r²SCAN gives YRh2B2C (I4/mmm) an rms group velocity of electrons at the Fermi energy of 5.41 10⁵ m/s, a ħω_p,a of 4.78 eV, a b-axis plasma frequency of 4.78 eV and a Drude plasma frequency for E ∥ c of 4.33 eV.

r²SCAN gives Sc3AlN (Pm-3m) a total magnetic moment per atom of 0.0 μB per atom.

HSE06 gives Zn2GeSe4 (I-42m) a calculated E_g (direct) of 2.53 eV.

r2SCAN+U predicts that Ag2CuGeO4 (#12) (temperature: 300) (remark: without scattering by spins) has a maximum directional κ_L at room temperature from the r2SCAN+U phonon Boltzmann transport equation of 20.00 W/(m·K), an orientation-averaged κ_ph at room temperature with all elements monoisotopic (Boltzmann transport, r2SCAN with a Hubbard U correction) of 14.98 W/(m·K), a κ_L along a at room temperature (BTE, r2SCAN+U) of 16.32 W/(m·K), a lattice thermal conductivity along the b axis at room temperature (BTE, r2SCAN+U) of 20.00 W/(m·K) and a lattice thermal conductivity along the c axis at room temperature (BTE, r2SCAN+U) of 7.24 W/(m·K).

r2SCAN with spin-orbit coupling gives Y4Ni3Ge (Pmm2) an average spin splitting at the Fermi level (r2SCAN) of 12 meV.

r²SCAN predicts that Li4RhH4 (I4/m) has a r2SCAN electron-phonon resistivity at room temperature in the lowest-resistivity direction, including any SOC correction of 9.82 μΩ·cm.

r²SCAN gives KNa8In4 (#139) a bulk modulus of 16 GPa.

AMSET (on r2SCAN's bands) gives NaGaSi2O6 (#15) an electron mobility (μ_e) in the PD of 73.3 cm²/Vs and a hole mobility in the photodiode of 3.2 cm²/Vs.

r2SCAN+rVV10 gives the (001) surface of TiW7 (P4/mmm) a specific surface energy of 4.4 J m⁻².

r2SCAN+rVV10 gives Ga4P3N (#38) a theoretical density of 4.52 g/cc, a ΔE vs. competing phases of 192 meV atom⁻¹, a cohesion energy of 3.82 eV/atom and a total density of states (TDOS) at E_F of 0.03 per eV per atom.

r2SCAN+rVV10 gives Cu2CdSiSeS3 (Cm) a theoretical density of 4.69 g/cc, a ΔE vs. competing phases of 12 meV atom⁻¹ and a cohesion energy of 3.88 eV/atom.

r²SCAN gives SrAg2In3 (#12) a ρ_ph(300 K) along the best-conducting direction (r2SCAN) of 17.51 μΩ·cm.

r²SCAN predicts that Mg2ZnTe3 (#36) (temperature: 300) has a c-axis phonon thermal conductivity κ_ph at room temperature (Boltzmann transport equation, r²SCAN meta-GGA) of 10.84 W/(m·K).

r²SCAN predicts that Sr2LaFe2O7 (#139) has a ΔH_f of -2.6 eV/atom.

Boltzmann equation in r2SCAN+rVV10 gives AgZnInTe3 (#8) an off-diagonal fraction κ_OD/κ_L at room temperature (BTE, r2SCAN) of 2.86 %, a κ_L,max/κ_L,min at room temperature (r2SCAN, BTE) of 1.25, a lowest directional κ_L at room temperature (r2SCAN, phonon BTE) of 2.16 W/(m·K), a mean relative spectral width of the phonon modes at room temperature from Boltzmann transport theory at the r²SCAN level of 2.89 % and a mean phonon thermal conductivity κ_ph at room temperature calculated using r2SCAN with van der Waals corrections of 2.4 W/(m·K).

r2SCAN with independent particles and HSE06's gap, at 589 nm predicts that Zn3(AsO4)2 (#14) (gap: HSE06, wavelength: 589, thickness: 500) has an index of refraction at λ = 589 nm (if hν is below the direct bandgap) of 1.745 and a birefringence at 589 nm (if below the direct band gap) of 0.037.

HSEsol predicts that Tl2SeCl4 (#123) has a calculated E_g (direct) of 2.76 eV, a calculated energy gap including spin-orbit interaction of 2.66 eV, a theoretical density of 4.87 g/cc and a ΔE vs. competing phases of 57 meV atom⁻¹.

r2SCAN+U predicts that rock salt CaO has a four-phonon scattering fraction for heat-carrying modes at room temperature from the Boltzmann transport equation with r2SCAN+U of 10.3 %.

r2SCAN+rVV10 gives Cs2ZrW3O12 (#5) a maximum acousto-optic figure of merit M_2 for longitudinal waves of 23.48 10⁻¹⁵ s³/kg, a highest value of the Brillouin figure n⁷p²/(ρv) of 312 10⁻⁹ m² s/kg, a pressure coefficient of the mean refractive index of 9.03 10⁻³ per GPa and a maximum stress-optic constant C of 14.89 per TPa.

r2SCAN+rVV10 gives BaBS3 (#1) a theoretical density of 3.24 g/cc, a ΔE vs. competing phases of 55 meV atom⁻¹ and a cohesion energy of 4.84 eV/atom.

r²SCAN predicts that CdGaSbS (#31) has a bulk modulus of 55 GPa.

HSE06 predicts that Mn(SeO3)2 (P21/c) (remark: without scattering by spins) has a HSE06 lattice thermal conductivity in the a direction at room temperature from the phonon BTE of 15.90 W/(m·K), a BTE-calculated LTC along the b axis at room temperature using HSE06 of 6.55 W/(m·K), a component of the lattice thermal conductivity tensor along c at room temperature (DFT-HSE06, BTE) of 11.78 W/(m·K), a κ_L,avg (300 K, isotopically pure, BTE, HSE06) of 11.11 W/(m·K) and a κ_L along the highest-κ_L direction (BTE, HSE06, 300 K) of 15.93 W/(m·K).

r²SCAN gives the (111) surface of NaTl (Fd-3m) a work function φ of 2.5 eV.

an optimally tuned hybrid with spin-orbit coupling gives RbLaNb2O7 (Imma) a calculated energy band gap of 4.0 eV.